crystal  symmetry  theory  remark  energy per atom referenced to the R3̄m structure [meV atom⁻¹]
discandium carbide (Sc₂C)  No. 58  HSE  doubtful: it includes the strain energy of another functional's geometry  115.3
ordered MgS₀.₅Se₀.₅  No. 122  PET-OMat-S (machine-learned potential)  -  -10.88
NaN3  C2/m  TPSS  doubtful: it includes the strain energy of another functional's geometry  5.31
yttrium hypocarbide (Y₂C)  No. 63  LDA  doubtful: it includes the strain energy of another functional's geometry  87.17
boron monoselenide (BSe)  No. 164  RPA@r²SCAN  -  6.13
ordered BaS₀.₅Te₀.₅  No. 123  LDA  -  62.40
silver aluminium oxide (AgAlO₂)  No. 194  CHGNet 0.3.0 (machine-learned potential)  -  0.00
Bi₂Se₂Te  No. 71  TM  doubtful: it includes the strain energy of another functional's geometry  66.66